DFT results

formula, space group, case, functional, maximum first-shell bond length around oxygen [Å], volume change [%]
SnO (tin oxide), "Cmc2_1, orthorhombic", at a pressure of 4 GPa, rev-vdW-DF2, 2.412, -10.80